Computed values

Y3Mg3Rh2Pt (P-62m) by r2SCAN -> formation energy from the elements -0.77 eV atom⁻¹
MnNbS4 (P2/m) by r²SCAN+rVV10 -> formation energy from the elements -0.95 eV atom⁻¹
silver antimony selenide (R-3m) by r2SCAN -> formation energy from the elements -0.21 eV atom⁻¹; vs experimental value: AgSbSe2 (Fm-3m): formation enthalpy = -91 kJ/mol (298 K, EMF)
MgFeRuP2 (I-4m2) by r2SCAN -> formation energy from the elements -0.55 eV atom⁻¹
RhPd8 (I4/mmm) by r2SCAN -> formation energy from the elements 0.02 eV atom⁻¹
Y2Pd2Ge3 (Cmcm) by r2SCAN -> formation energy from the elements -0.91 eV atom⁻¹
Sr4RhZn3 (Pmm2) by r2SCAN -> formation energy from the elements -0.26 eV atom⁻¹
BaGeF4 (P4/nmm) by r²SCAN+rVV10 -> formation energy from the elements -3.26 eV atom⁻¹
V3Fe (P4/mmm) by r2SCAN -> formation energy from the elements -0.09 eV atom⁻¹
Sc2Ti2C3 (C2/m) by r2SCAN -> formation energy from the elements -0.76 eV atom⁻¹
RbNaZn2P2 (P-3m1) by r2SCAN -> formation energy from the elements -0.55 eV atom⁻¹
Zr3C2P (P63/mmc) by r2SCAN -> formation energy from the elements -1.18 eV atom⁻¹